Computed values

AK13 predicts that AlGa3Sb2As2 (space group R3m) has an effective mass of electrons of 0.08 m_0.
rVV10 predicts that CSe2 (space group P-3m1) has a mean atomic volume of 17.6 Å3/atom.